Pt-Cu-Au-Hg compound Pt4CuAu4Hg3 (P3m1) by r2SCAN => atomic volume 17.0 Å³ per atom
strontium oxide (Sr8O) (Fm-3m) by r2SCAN => maximum magnetic moment on an individual atom 0.15 μ_B, saturation magnetisation μ_0M_s 0.00 T, absolute value of the spin polarization at E_F 0.00 %
Al2 Cu1 Ga2 Ge8 Li3 N16 (Pm) by r2SCAN => net magnetization 0.00 μB per atom
copper protactinium oxide (Cu3Pa7O19) (P63/m) by r2SCAN => net magnetization 0.00 μB per atom
Nb4FeOs3Sb4 (P-43m) by the study of doping limits (r2SCAN, against HSE06's band edges) => p-type Fermi-level pinning energy above the valence-band maximum -0.11 eV, n-type dopability limit below the conduction-band minimum (CBM) -0.39 eV
MnP-type molybdenum monoarsenide by r2SCAN+rVV10 => crystal density 8.80 g/cm³, formation energy with respect to competing phases 36 meV/atom, cohesive energy E_c 4.82 eV/atom, total DOS at the Fermi energy 0.50 per eV per atom
Co2 La2 O11 Sr4 Ti1 (Immm) by r2SCAN => net magnetization 0.00 μB per atom
manganese aluminum (Pmma) by r2SCAN => shear modulus of elasticity 66 GPa, Young's modulus (Y) 158 GPa
magnesium molybdenum oxide (Mg3Mo7O24) (R-3c) by r2SCAN+U => heat of formation -2.07 eV/atom
Y-Mg-Cu compound Y2MgCu2 (P4/mbm) by r2SCAN => incompressibility 65 GPa
Mn4Nb2O9 (P-3c1) by r2SCAN+U => crystal density 5.20 g/cm³, formation energy with respect to competing phases -29 meV/atom; vs lab value: density = 5.19 g/cm³ (298 K, X-ray density)
(0001) β-gallium monosulfide surface by r2SCAN => VBM depth below vacuum 6.23 eV; vs lab value: GaS (P63/mmc): ionisation energy = 6.5 eV